DFT results

GdThB8 (Cmmm) by r2SCAN meta-GGA → electric field gradient (EFG) V_zz at gadolinium nuclei -5.65 ×10²¹ V/m², Gd quadrupolar asymmetry parameter η_Q 0.93, size of the Gd NMR quadrupolar coupling C_Q 174 MHz, highest-frequency Gd NQR line 98.5 MHz, electric field gradient (EFG) V_zz at thorium nuclei 18.6 ×10²¹ V/m², Th quadrupolar asymmetry parameter η_Q 0.48
CuAuF6 (#14) by r2SCAN+U → occupation n_3d per Cu atom 9.0, occupied Cu 3d band centre relative to the VBM -3.19 eV, occupation n_5d per Au atom 8.3, occupied Au 5d band centre relative to the VBM -4.52 eV, occupation n_2p per F atom 5.6, occupied F 2p band centre relative to the VBM -3.30 eV
HgMnIO6 (#5) by r2SCAN meta-GGA → size of the I NMR quadrupolar coupling C_Q 98.4 MHz, highest-frequency I NQR line 29.3 MHz
YScFe4 (#216) by r2SCAN meta-GGA → occupation n_4d per Y atom 2.5, barycentre of the filled part of the Y 4d band referenced to the Fermi energy -1.78 eV, occupation n_3d per Sc atom 1.9, barycentre of the filled part of the Sc 3d band referenced to the Fermi energy -1.28 eV, occupation n_3d per Fe atom 6.8, barycentre of the filled part of the Fe 3d band referenced to the Fermi energy -1.96 eV
CeTb2YN4 (#10) by r2SCAN meta-GGA → heat of formation -1.88 eV atom⁻¹
C8H5F (P21/c) by r2SCAN+rVV10 → heat of formation 0.02 eV atom⁻¹
MoPd3Pt12 (#123) by r2SCAN meta-GGA → magnitude of the Mo spin magnetic moment with spin-orbit coupling 0.00 μ_B, net μ_spin (SOC) 0.00 μB per formula unit
Cu2Co3O8 (#2) by r2SCAN+U → modulus of elasticity in shear 110 GPa, modulus of elasticity 281 GPa, ν 0.27, crystal density 6.12 g/cc, bulk modulus of elasticity 204 GPa, universal anisotropic index 0.18
ZrCu3Zn (#11) by r2SCAN meta-GGA → DOS at the Fermi level 0.45 per eV per atom
Rh2IrPt (#123) by r2SCAN meta-GGA (remark: metallic, and in good metals electrons carry most of the heat) → ratio of bulk to shear moduli (K/G) 1.90, longitudinal wave velocity 5.44 km/s, transverse acoustic velocity 3.03 km/s, average elastic wave velocity v_m 3.37 km/s, θ_Debye 414 K, minimal lattice thermal conductivity (k_min) 1.1 W m⁻¹ K⁻¹
SnNb3O6 (#193) by r2SCAN meta-GGA → modulus of elasticity in shear 58.0 GPa, modulus of elasticity 151 GPa, ν 0.30, crystal density 5.79 g/cc, bulk modulus of elasticity 115 GPa, universal anisotropic index 5.7
Mg4Ag5Ga2 (#10) by r2SCAN meta-GGA → resistivity–mean free path product along the worst axis 18.1 ×10⁻¹⁶ Ω m²